Formula  Case  Theory  Remark  Transition level above valence band of 4H-SiC (0/-1) [eV]  Transition level below conduction band of 4H-SiC (0/-1) [eV]  Transition level above valence band of amorphous SiO2 (0/-1) [eV]  Transition level below conduction band of amorphous SiO2 (0/-1) [eV]  Transition level above valence band of 4H-SiC (-1/-2) [eV]  Transition level below conduction band of 4H-SiC (-1/-2) [eV]
V_C near the polar-face nitrided SiO2–4H-SiC interface  0.8 Å into the 4H-SiC from interface 2, the C face, (000-1), of 4H-SiC against nitrided SiO2, at a site bonded to 1 O + 3 Si  HSE06  one site in one model; one charge is only metastable; this method missed its lab check  3.33  -0.19  5.60  1.87  3.42  -0.29